Calculated properties

r2SCAN with HSE06 band edges predicts that Sn on Bi's site in Bi4Ge3O12 (space group I-43d) has an emission width at 300 K (electron capture at charge 0) of 0.64 eV.
HSE06 gives the calcium self-interstitial (Caᵢ) in aragonite CaCO₃ (space group Pnma, no. 62) (remark: further charges may be stable) a transition level above valence band (+2/0) of 3.87 eV and a transition level below conduction band (+2/0) of 2.35 eV.
r2SCAN with HSE06 band edges gives KGaH4 (space group Pnma) a p type limit above valence band of 3.42 eV and a n type limit below conduction band of 0.95 eV.
r2SCAN predicts that a substitutionally disordered alloy of BaZrₓSn₁₋ₓO₃ (x = 0.619) (space group Pm3̄m, no. 221) has a volume of 15 Å³ per atom.
r2SCAN gives the (101̄1) facet of rhombohedral Ni₃Se₂ (outermost layer NiSe, subsurface Ni) a surface energy of 0.7 J/m².
HSE06 predicts that a substitutional promethium impurity at the lithium site (Pm(Li)) in β-Li₃PO₄ (space group Pmn2₁, no. 31) (site 2a: 0 0.16 0) (remark: 4f levels left out) has a transition level above valence band (+2/0) of 5.20 eV, a transition level below conduction band (+2/0) of 2.81 eV, a transition level above valence band (0/-1) of 7.28 eV, a transition level below conduction band (0/-1) of 0.73 eV, a transition level above valence band (-1/-2) of 7.39 eV and a transition level below conduction band (-1/-2) of 0.62 eV.
r2SCAN+U gives the (0 0 1) facet of monoclinic Al₂V₄O₉ (space group C2/c, no. 15) (outermost layer V, subsurface 3 O, from the bulk band edges) an electron affinity of 3.2 eV.
HSE06 predicts that the (0 1 1) facet of monoclinic C₆H₈Cl₂O₄Pb₂ (space group P2₁/c, no. 14) (outermost layer Cl, subsurface Cl, a half layer of Pb, H, HO, H₅O, C, PbH, C₃O, C, CO and Cl, from the bulk band edges) has an ionization potential of 7.9 eV.
r2SCAN gives the (1 3 1) facet of monoclinic Sc₂Se₃ (space group C2/c, no. 15) (outermost layer Sc₂Se₃, subsurface Sc₂Se₃, from the bulk band edges) an electron affinity of 4.5 eV.
HSE06 gives the (1 0 0) facet of monoclinic CuAuSe₄ (space group P2₁/m, no. 11) (outermost layer Cu, subsurface Se, from the bulk band edges) an electron affinity of 4.4 eV.
r2SCAN+rVV10 predicts that monoclinic La₈CN₃ (space group C2/m, no. 12) has a site moments (C) of -0.04 μB.
r2SCAN with HSE06 band edges gives a substitutional lithium impurity at the zinc site (Li(Zn)) in orthorhombic ZnSnAsP (space group I2₁2₁2₁, no. 24) (under the most favorable growth conditions for the defect) a formation energy with Fermi level at valence band top (charge 0) of 0.96 eV and a formation energy with Fermi level at valence band top (charge -1) of 0.98 eV.
r2SCAN with HSE06 band edges predicts that the oxygen self-interstitial (Oᵢ) in α-Sr₃(PO₄)₂ (under the most favorable growth conditions for the defect) (remark: further charges may be stable) has a formation energy with Fermi level at valence band top (charge +2) of 1.67 eV, a formation energy with Fermi level at valence band top (charge +1) of 1.97 eV, a formation energy with Fermi level at valence band top (charge 0) of 3.29 eV, a formation energy with Fermi level at valence band top (charge -1) of 6.74 eV and a formation energy with Fermi level at valence band top (charge -2) of 10.09 eV.
HSE06 gives the (0 0 1) facet of monoclinic Cs₂GaH₃P₄O₁₄ (space group P2₁/c, no. 14) (outermost layer O, subsurface H, from the bulk band edges) an electron affinity of -0.2 eV.
r2SCAN predicts that aluminum dissolved at low concentration in famatinite Cu₃SbS₄ (space group I4̄2m, no. 121) (remark: it replaces Sb) has a heat of solution at saturation of -0.23 eV and a change of volume of -13.5 Å³ per solute atom.
DD-RSH-CAM gives an oxygen vacancy (V(O)) in clinoenstatite (MgSiO₃) (4e site (0.39, 0.22, 0.51)) (remark: further charges may be stable) a transition level above valence band (+2/0) of 5.24 eV, a transition level below conduction band (+2/0) of 4.07 eV, a transition level above valence band (0/-1) of 8.42 eV, a transition level below conduction band (0/-1) of 0.89 eV, a transition level above valence band (-1/-2) of 8.63 eV and a transition level below conduction band (-1/-2) of 0.69 eV.
HSE06 gives a substitutional thulium impurity at the magnesium site (Tm(Mg)) in antiperovskite Mg₃BiN (remark: 4f levels left out) a transition level above valence band (+1/0) of 1.26 eV and a transition level below conduction band (+1/0) of 0.00 eV.
r2SCAN with HSE06 band edges gives the fluorine self-interstitial (Fᵢ) in rhombohedral BaSiF₆ (space group R3̄m, no. 166) (under the most favorable growth conditions for the defect) a formation energy with Fermi level in mid gap of 0.91 eV.
HSE06 predicts that P on Te's site in ZnTe (space group F-43m) (remark: shallow levels aren't counted) has an only stable charge of -1 e.
HSE06 predicts that a substitutional chlorine impurity at the sulfur site (Cl(S)) in triclinic Rb₃Pr₃P₄S₁₆ (space group P1̄, no. 2) (Wyckoff site 2i, x = 0.27, y = 0.08, z = 0.7) (remark: 4f levels left out) has a transition level above valence band (+1/-1) of 1.63 eV and a transition level below conduction band (+1/-1) of 1.64 eV.
r2SCAN predicts that the (1 0 0) facet of tetragonal GaAlTeO₆ (space group P4₂nm, no. 102) (outermost layer 3 O, subsurface GaAlTe, from the bulk band edges) has an ionization potential of 8.7 eV.
HSE06 predicts that a substitutional nitrogen impurity at the oxygen site (N(O)) in m-HfO₂ (remark: the host may rearrange around N_O(+6); N_O(+6) may not be converged; shallow levels aren't counted) has a highest stable charge of 6 e.
r2SCAN+rVV10 gives the (112̄0) facet of hexagonal Mn₃SbTe₃ (space group P6₃/m, no. 176) (outermost layer a half layer of Sb, subsurface Mn) a surface energy of 0.5 J/m².
r2SCAN with HSE06 band edges gives a substitutional carbon impurity at the nitrogen site (C(N)) in cubic PtN₂ (space group Pa3̄, no. 205) a transition level above valence band (0/-1) of 0.01 eV and a transition level below conduction band (0/-1) of 2.43 eV.